Ru(0001), with a quarter layer of O in hcp hollows (2×2), C atom (bonded to 3 H and C; one of 2 alike) of intact adsorbed AlMe2(OiPr), coverage 0.99 per nm² by r²SCAN on r²SCAN+rVV10 geometries → Bader charge on C in the ground state 0.04 e, QTAIM charge of C in the presence of the core hole, including the hole's charge -1.08 e, adsorbate Bader electron gain in the core-hole state (overstates charge transfer) 0.29
Al2O3 (amorphous, 7.2 surface OH per nm²), C atom (bonded to 3 H and O) of intact adsorbed SiMe3(OMe), surface coverage 0.90 nm⁻² by r²SCAN on r²SCAN+rVV10 geometries (remark: one small patch, and a learned potential made the glass; the surface is metastable, as it has a lower form) → Bader charge on C in the ground state 0.34 e, QTAIM charge of C in the presence of the core hole, including the hole's charge -0.62 e, adsorbate Bader electron gain in the core-hole state (overstates charge transfer) 0.09
ZrO2(-111) (monoclinic, hydroxylated, bridging OH at 4.5 nm⁻²), C atom (in C3H5O2; bonded to 2 H and 2 C) of reacted EtCOOH (split into C3H5O2 (on Zr) and H (on O)), surface coverage 0.75 nm⁻² by r²SCAN on r²SCAN+rVV10 geometries (remark: other products may be lower) → Bader charge on C in the ground state 0.02 e, QTAIM charge of C in the presence of the core hole, including the hole's charge -1.07 e, adsorbate Bader electron gain in the core-hole state (overstates charge transfer) 0.13
clean Si(100)-p(2×2) surface with asymmetric dimers, C atom (bonded to O and Mo; C-O 1.14 Å, C-Mo 2.11 Å; one of 2 alike) of intact adsorbed Mo(CO)6, surface coverage 0.85 nm⁻² by r²SCAN on r²SCAN+rVV10 geometries (remark: at best metastable, as a reacted form is lower) → Bader charge on C in the ground state 0.96 e, initial-state C 1s CLS range over like atoms (max − min) 0.12 eV
4H-SiC in P63mc, B on C's site, 4H polytype, charge -1, on the C site with 4 Si at 1.89 Å, atom: C with 4 Si at 1.86 to 1.90 Å, 3.1 Å from the defect by r²SCAN → ground-state Bader charge of C -2.74 e, C Bader charge variation ΔQ with respect to the perfect lattice -0.01 e
α-quartz silicon dioxide, pair made of carbon substituting for silicon and nitrogen substituting for oxygen, charge -1, atom: C with 1 N at 1.32 Å and 3 O at 1.45 to 1.49 Å, part of the defect by r²SCAN → ground-state Bader charge of C 2.01 e
clean RuAl(110) slab, C atom (in CH3S; bonded to 3 H and S) of reacted MeSH (split into CH3S (on Ru) and H (on Ru)), surface coverage 1.00 nm⁻² by r²SCAN on r²SCAN+rVV10 geometries (remark: other products may be lower) → Bader charge on C in the ground state -0.14 e, QTAIM charge of C in the presence of the core hole, including the hole's charge -1.13 e, adsorbate Bader electron gain in the core-hole state (overstates charge transfer) 0.63
(-111)-oriented monoclinic HfO2 after surface hydroxylation (2.3 × 10¹⁴ terminal and 2.3 × 10¹⁴ bridging OH groups/cm²), C atom (bonded to 3 C) of intact adsorbed benzaldehyde, surface coverage 0.76 nm⁻² by r²SCAN on r²SCAN+rVV10 geometries → Bader charge on C in the ground state -0.10 e, QTAIM charge of C in the presence of the core hole, including the hole's charge -1.24 e, adsorbate Bader electron gain in the core-hole state (overstates charge transfer) 0.13
hydroxylated (0001) slab of wurtzite ZnO (bridging OH: 5.6 nm⁻²), C atom (in C2H5S; bonded to 3 H and C) of reacted EtSH (split into C2H5S (on Zn) and H (on O)), surface coverage 0.92 nm⁻² by r²SCAN on r²SCAN+rVV10 geometries (remark: the slab has an unscreened polarization field; other products may be lower) → Bader charge on C in the ground state 0.05 e, QTAIM charge of C in the presence of the core hole, including the hole's charge -1.10 e, adsorbate Bader electron gain in the core-hole state (overstates charge transfer) 0.15
clean InP(110) slab, C atom (bonded to 3 H and C; one of 2 alike) of intact adsorbed acetylacetone (enol), surface coverage 0.68 nm⁻² by r²SCAN on r²SCAN+rVV10 geometries → Bader charge on C in the ground state -0.06 e, QTAIM charge of C in the presence of the core hole, including the hole's charge -1.15 e, adsorbate Bader electron gain in the core-hole state (overstates charge transfer) 0.16, initial-state C 1s CLS range over like atoms (max − min) 0.19 eV
(2×2) phase of fcc-site O on Ir(111) at 1/4 ML coverage, C atom (bonded to 2 H and 2 C; one of 2 alike) of intact adsorbed (1,3-cyclohexadiene)(methylcyclopentadienyl)iridium, surface coverage 0.98 nm⁻² by r²SCAN on r²SCAN+rVV10 geometries → Bader charge on C in the ground state 0.01 e
C-type (bixbyite) In2O3(111) without adsorbates, C atom (in C3H9Si; bonded to 3 H and Si; C-Si 1.88 Å) of the adsorbed product of the step SiMe3(NMe2) → SiMe3* + NMe2*, surface coverage 0.56 nm⁻² by r²SCAN on r²SCAN+rVV10 geometries (remark: the product may have lower forms) → Bader charge on C in the ground state -0.76 e, QTAIM charge of C in the presence of the core hole, including the hole's charge -1.39 e, adsorbate Bader electron gain in the core-hole state (overstates charge transfer) 0.10
Mo(110), with half a layer of O in threefold hollows (2×1), C atom (bonded to H and 2 O) of intact adsorbed HCOOH, coverage 0.89 per nm² by r²SCAN on r²SCAN+rVV10 geometries (remark: at best metastable, as a reacted form is lower) → Bader charge on C in the ground state 1.61 e, QTAIM charge of C in the presence of the core hole, including the hole's charge 0.37 e, adsorbate Bader electron gain in the core-hole state (overstates charge transfer) 1.03
distorted cubic TaN(100) without adsorbates, C atom (bonded to 3 H and N; one of 4 alike) of intact adsorbed SiMe2(NMe2)2, surface coverage 0.65 nm⁻² by r²SCAN on r²SCAN+rVV10 geometries (remark: the thin slab distorts; the surface is metastable, as it has a lower form; partly dissociated, with a bond stretched by over 18%; the hole is probably overscreened in this small cell) → QTAIM charge of C in the presence of the core hole, including the hole's charge -0.82 e, adsorbate Bader electron gain in the core-hole state (overstates charge transfer) 0.44
excess carbon atom in a-Ru50Ta50, in one cell, at the highest saddle of the easiest endless path, with nearby atoms Ru 1.92, Ru 2.05, Ta 2.07, Ta 2.16 Å away by r²SCAN (remark: a learned potential made the glass) → q_Bader(C) -1.29 e, approximate volume change per added C atom 7.6 Å³, max. displacement u_max of the host atoms (reached by Ru) 0.71 Å
clean TiN(100) slab, C atom (bonded to 2 C, and to Ti of the surface; one of 2 alike) of intact adsorbed 3-hexyne, surface coverage 0.86 nm⁻² by r²SCAN on r²SCAN+rVV10 geometries (remark: a bond of the surface opens) → Bader charge on C in the ground state -0.58 e, QTAIM charge of C in the presence of the core hole, including the hole's charge -1.31 e, adsorbate Bader electron gain in the core-hole state (overstates charge transfer) 0.74
clean Cu(111), C atom (in CH3S; bonded to 3 H and S; one of 2 alike) of reacted Me2S2 (split into 2 × CH3S (on Cu)), surface coverage 1.14 nm⁻² by r²SCAN on r²SCAN+rVV10 geometries (remark: other products may be lower) → Bader charge on C in the ground state -0.16 e, QTAIM charge of C in the presence of the core hole, including the hole's charge -1.12 e, adsorbate Bader electron gain in the core-hole state (overstates charge transfer) 0.64
gaseous (diethylamino)trimethylsilane (SiMe3(NEt2)), C atom (bonded to 2 H, N and C; one of 2 alike), free gas-phase molecule by r²SCAN on r²SCAN+rVV10 geometries → Bader charge on C in the ground state 0.43 e, QTAIM charge of C in the presence of the core hole, including the hole's charge -0.71 e, initial-state C 1s CLS range over like atoms (max − min) 0.06 eV
clean NiAl(110) slab, C atom (in C2H6In; bonded to 3 H and In; one of 2 alike) of reacted InMe3 (split into C2H6In (on Al and Ni) and CH3 (on Al and Ni)), surface coverage 1.08 nm⁻² by r²SCAN on r²SCAN+rVV10 geometries (remark: other products may be lower) → Bader charge on C in the ground state -0.38 e, QTAIM charge of C in the presence of the core hole, including the hole's charge -1.21 e, adsorbate Bader electron gain in the core-hole state (overstates charge transfer) 0.62
hydroxyl-covered MgO(111) bearing 13.1 bridge-bonded OH per nm², C atom (in C2F3O2; bonded to 2 O and C) of the adsorbed product of the step OH* + CF3COOH → O2CCF3* + H2O, surface coverage 1.09 nm⁻² by r²SCAN on r²SCAN+rVV10 geometries (remark: the product may have lower forms; less sure, as electrons probably drifted into a level that the hole pulls down) → QTAIM charge of C in the presence of the core hole, including the hole's charge 0.56 e, adsorbate Bader electron gain in the core-hole state (overstates charge transfer) 0.42
clean (001) face of TiSi2 in the C54 structure, C atom (bonded to H and 2 C; one of 2 alike) of intact adsorbed MgCp2, surface coverage 0.64 nm⁻² by r²SCAN on r²SCAN+rVV10 geometries (remark: the thin slab distorts; the surface is metastable, as it has a lower form; partly dissociated, with a bond stretched by over 18%) → Bader charge on C in the ground state -0.16 e, QTAIM charge of C in the presence of the core hole, including the hole's charge -1.24 e, adsorbate Bader electron gain in the core-hole state (overstates charge transfer) 0.46
Si0.5Ge0.5(100)-(2×1) with the dangling bond of every dimer atom saturated by one H, C atom (in C12H15Ru; bonded to H and 2 C; one of 3 alike) of reacted (benzene)(1,3-cyclohexadiene)ruthenium (turned into C12H15Ru (with H from the slab, on Si)), surface coverage 0.82 nm⁻² by r²SCAN on r²SCAN+rVV10 geometries (remark: one random arrangement of the alloy; other products may be lower; less sure, as electrons probably drifted into a level that the hole pulls down) → QTAIM charge of C in the presence of the core hole, including the hole's charge -1.23 e, adsorbate Bader electron gain in the core-hole state (overstates charge transfer) 0.29
clean Rh(111), C atom (bonded to 3 H and N) of intact adsorbed MeNH2, surface coverage 1.01 nm⁻² by r²SCAN on r²SCAN+rVV10 geometries → Bader charge on C in the ground state 0.30 e, QTAIM charge of C in the presence of the core hole, including the hole's charge -0.81 e, adsorbate Bader electron gain in the core-hole state (overstates charge transfer) 0.40
gaseous methylamine (MeNH2), C atom (bonded to 3 H and N), free gas-phase molecule by r²SCAN on r²SCAN+rVV10 geometries → Bader charge on C in the ground state 0.38 e, QTAIM charge of C in the presence of the core hole, including the hole's charge -0.76 e